DFT results

- 4H-carborundum, C self-interstitial complexed with vanadium at the Si position, 4H polytype, charge +2, spin 1/2, on the quasi-cubic site of Si, about Cs symmetry, nucleus: V with 5 C at 1.78 to 2.13 Å and 3 Si at 2.47 to 2.56 Å, part of the defect and with the most spin: HSE06 (remark: transition-metal guests' couplings missed their lab check; the orbital term is left out, and may be large) vanadium-51 axial hyperfine parameter b (with A∥ = a + 2b) -41.2 MHz
- boron nitride (BN) in F4̄3m, vanadium at the B position, charge 0, spin 1, about Td symmetry, nucleus: V with 4 N at 1.83 Å, part of the defect and with the most spin: PBEsol on HSE06 geometries (remark: transition-metal guests' couplings missed their lab check; the orbital term is left out, and may be large) vanadium-51 axial hyperfine parameter b (with A∥ = a + 2b) 0.00 MHz